Computed values

At the PBEsol level, orthorhombic Pt2Ti2Mg (space group #71) (remark: without LO-TO splitting) shows a highest-frequency Γ mode without LO–TO splitting of 381 1/cm.
According to HSE06, tetragonal GaMg2AgO4 (space group #121) (under +2.25% shear between [001] and [100]) has an average nearest-neighbor distance ⟨dNN⟩ of 1.943 angstrom, a smallest first-neighbour distance of oxygen of 1.849 angstrom and a maximum first-shell O–neighbour separation r_max of 2.000 angstrom.
At the B3PW91 level, orthorhombic GaAlFe (space group #43) shows a theoretical band gap Eg of 1.15 eV.
According to HISS, tetragonal AlZrSe (space group #129) (with the lattice vectors of ZrGaSe) has a theoretical band gap Eg of 0.00 eV.
At the PBE0 level, tetragonal Al4PAs3 (space group #115) shows a theoretical minimum vertical band gap of 2.912 eV.
According to PET-OMat-S (machine-learned potential), Zr4Fe2Pt2Bi3Sb (space group C2) (remark: without LO-TO splitting) has a highest-frequency Γ mode without LO–TO splitting of 233 1/cm.
At the PBEsol+DMFT level, cubic Sn2Rh (space group #225) shows a largest paramagnetic-state d-shell local moment at long times of 0.035 μB, a largest unscreened (instantaneous) d-shell local moment of 1.107 μB and a quasiparticle mass renormalisation of 1.029.
According to PBEsol, tetragonal Ca2K2PAs (space group #99) has an elastic modulus C13 of 18.28 GPa, an elastic modulus C33 of 40.40 GPa, an elastic modulus C44 of 6.20 GPa, a Hill-averaged Poisson ratio of 0.299, a longitudinal wave speed cL in a polycrystal of 4.125 km/s and a shear sound speed (polycrystalline) of 2.207 km/s.
According to WC, rhombohedral Mg2STe (space group #160) has a theoretical minimum vertical band gap of 1.403 eV.
At the GFN1-xTB (tight binding) level, 8H-SiC (biaxial ε∥ = -0.5%, (0001) plane) shows an E_strain of 0.877 meV/atom and a ⟨σ∥⟩ (tension positive) of -2.500 GPa.
According to r2SCAN, cubic Lu2Ge2O7 (space group #227) (with the lattice vectors of Lu2Si2O7) has a static εr of 13.3.
According to LDA, tetragonal Ga3BN2P2 (space group #115) (remark: without LO-TO splitting) has a highest-frequency Γ mode without LO–TO splitting of 718 1/cm.